Q: What does DFT-PBEsol give for the band of the Si-O stretch of OH bonded to Si (mixed with the bend of OH bonded to Si; motion of the slab's own bonds; 10 modes per cell) at the reacting site before the step O-H* + HfCp2Cl2 → O-Hf(C5H5)2Cl* + HCl on α-cristobalite SiO2(101) with 4.9 single silanols per nm² (1.6 nm² cell) (remark: such values missed their lab check in r2SCAN+rVV10)?
A: The intensity-weighted average harmonic wavenumber is 913 cm⁻¹.